- (010)-oriented YF₃ surface, top Y atom (originally bonded to 8 F) carrying 2 NMe2 (the surface has 2 F fewer), 1.66 nm² cell: r2SCAN+rVV10 (remark: a state may be metastable) Bader atomic charge of Y 2.32 e, total net charge on the ligands (Bader) -1.31 e, displacement of the Y atom away from the surface 0.09 Å, length of the shortest bond between Y and a surface atom 2.27 Å, remaining back-bond count of the Y atom to the surface 6